First-principles data

| compound | symmetry | case | experiment | theory | remark | result |
|---|---|---|---|---|---|---|
| AuCNS | Pnnm | - | - | r2SCAN | doubtful | hole eff. mass (directional harmonic avg.) 0.819 mₑ |
| Ba2Bi2O2Se3 | C2/m | - | - | HSE06 | - | formation energy per atom -1.59 eV per atom |
| RuCuP | F-43m | - | - | PBEsol | - | formation energy per atom -0.28 eV per atom |
| beta-InCl | Cmcm | - | - | r2SCAN | - | minimum optical phonon frequency ω_min at the Γ point (imaginary modes negative) 21.63 cm⁻¹ |
| 211 MAX phase vanadium aluminum carbide | - | - | band gap = 0 eV (MAX phase, a metal, no gap) | PBEsol+DMFT | - | theoretical band gap E_g 0.00 eV |
| Y3RhGa3Si2 | P-62m | - | - | r2SCAN+SOC | - | cell volume per atom 19.1 Å^3/atom |
| Zn2ScNO2 | Cmc21 | - | - | PBEsol | doubtful | hole eff. mass (directional harmonic avg.) 1.802 mₑ |
| orthorhombic MgSiN2 | Pna21 | +2.4% uniaxial strain along [100], other dimensions held | - | r2SCAN | - | minimum optical phonon frequency ω_min at the Γ point (imaginary modes negative) 219.9 cm⁻¹; average high-frequency dielectric constant 4.101; n_∞ (orientational average) 2.025 |
| RbPbIrH6 | P3m1 | - | - | PBEsol | - | elastic constant C13 7.37 GPa; elastic constant C33 21.05 GPa; elastic constant C44 5.71 GPa; Poisson's ratio (Hill) 0.279; polycrystalline longitudinal sound velocity 2.232 km s⁻¹; v_t (polycrystal) 1.235 km s⁻¹ |
| ordered Cd0.2Hg0.4Zn0.4S | I-4m2 | - | - | LAK | - | theoretical smallest valence-to-conduction band gap at the same k-point 1.283 eV |
| 2H-copper aluminum oxide | P63/mmc | -3% axial strain in the [1-100] direction | - | HSE06 | - | theoretical band gap E_g 3.50 eV |
| TaNiSi | F-43m | under 5 GPa pressure | - | r2SCAN | doubtful | e-ph coupling constant 1.256; electronic mean free path ℓ at 300 K 1.494 nm |
| LaY2ZrO | P4/mmm | - | - | HSE06 | - | theoretical band gap E_g 0.00 eV |
| Al2S3 | C2/m | - | Al2S3 (α, P61): band gap = 4.1 eV (300 K) | M08-HX | - | theoretical band gap E_g 5.16 eV |
| Na2HgGeSSe3 | Cm | - | - | TM | - | hole eff. mass (directional harmonic avg.) 1.032 mₑ |
| Y2SiS | C2/m | - | - | HSE06 | - | theoretical band gap E_g 0.00 eV |
| PtNi3O6 | R3 | - | - | PBEsol | - | cell volume per atom 9.5 Å^3/atom |
| calcium orthovanadate | C2/m | - | Ca3V2O8 (R3c): formation enthalpy = -3782.5 kJ/mol, or -3.0156 eV/atom (298 K) | r2SCAN | - | formation energy per atom -3.08 eV per atom |
| SrMgO2 | P4/nmm | - | - | PBEsol+D3(BJ) | - | formation energy per atom -2.92 eV per atom |
| InGa4P2Sb3 | R3m | at 4 GPa | - | MVS | - | theoretical smallest valence-to-conduction band gap at the same k-point 0.431 eV |
| In2Al2AsP3 | R3m | - | - | PBEsol | - | cell volume per atom 23.4 Å^3/atom |
| PbGe2F6 | C2/m | - | - | r2SCAN | - | cell volume per atom 16.9 Å^3/atom |
| titanium trialuminide | P63/mmc | - | - | rSCAN | - | electronic density of states near the Fermi level (within about 0.2 eV) 0.557 states/eV per atom |
| Sr2Si3Al5 | P-4m2 | same cell size and shape as Sr2Ga3Al5 | - | r2SCAN | - | theoretical band gap E_g 0.00 eV |
| LiAgInCl3 | Imm2 | - | - | LDA | doubtful: it includes the strain energy of another functional's geometry | mixing energy relative to Li2InCl3 and Ag2InCl3 in the Immm structure 5.109 meV per atom |
| AgCu8 | I4/mmm | - | - | PET-OMAD-S (machine-learned potential) | - | formation energy per atom 0.04 eV per atom |
| Si5C2Ge3 | R3m | at 2 GPa | - | PBEsol | - | cell volume per atom 16.0 Å^3/atom |
| Sn2PtS3Se3 | P3m1 | -1.2% axial strain in the [0001] direction | - | PET-OMat-S+D3(BJ) (machine-learned potential) | - | ΔE vs. the undeformed cell 0.260 meV per atom; uniaxial tensile stress (negative in compression) -0.316 GPa |
| Rb2BaPtO4 | I-4m2 | - | - | OFR2 | - | cell volume per atom 18.2 Å^3/atom |
| Mg2ZnCo2O5 | Imm2 | - | - | HSE06 | - | cell volume per atom 11.9 Å^3/atom |
| AlBNP | P3m1 | +1.5% (0001) biaxial strain | - | PET-OMAD-S (machine-learned potential) | - | cell volume per atom 11.7 Å^3/atom |
| gallium(III) telluride | I41md | same cell size and shape as In2Te3 | unstrained Ga2Te3 (sphalerite type, F-43m): band gap = 1.1 eV | AK13 | - | theoretical band gap E_g 1.69 eV |